{"compound": "InAl2P3", "space_group": "Imm2", "method": "r²SCAN", "density ρ [g cm⁻³]": 3.28, "E_compound − E_competing phases [meV atom⁻¹]": 5, "cohesive energy [eV atom⁻¹]": 3.91}